First-principles data

Within PBE+D3(BJ), Al2Ga6Te3Se3S2 (Pm) is found to have a mean atomic volume of 25.8 Å^3/atom.
Within PBE+D3, MgZnCl4 (C2/m) (remark: doubtful) is found to have a harmonic average of the effective mass of holes over crystal directions of 1.365 m0.
Within r2SCAN+D3(BJ)-ATM, ZrHf3O8(100) surface (Cmmm) (6.8 Å slab) is found to have an EA of 3.18 eV.
A neutral vacancy on the sulfur sublattice in a sheet of WS2 (+1.2% in-plane biaxial strain, 36-atom supercell) was studied in DFT (r2SCAN), where its ionization potential (IP) equals 5.81 eV.
periclase (MgO) was studied in CHGNet 0.3.0 (machine-learned potential), where its bulk elastic modulus equals 127 GPa. Experimentally, MgO (Fm-3m) has a bulk modulus of 167 GPa (rock-salt, extrapolated to the athermal limit).
Within DFT-PBE, Si substituting for Al in AlB2P2As (Imm2) (1 in 5) (remark: doubtful: it includes the strain energy of another functional's geometry) is found to have a substitution energy E_sub of 1.12 eV.
Within DFT (r2SCAN), sulfur at the chlorine position in InCl (Cmcm) (1/12 substitution) is found to have a cell length a of 4.363 Å, a b lattice parameter of 12.02 Å, a cell parameter along the c axis of 4.248 Å, an average distance from the dopant site to its 5 nearest neighbors of 2.820 Å and a volume change per atom of -5.278 %.
The (010) surface of V3Ga (Cmmm) (4.2 Å film) was studied in RPBE+SOC, where its density of electronic states g(E) within roughly 0.2 eV on either side of the Fermi level equals 1.108 states/eV per atom.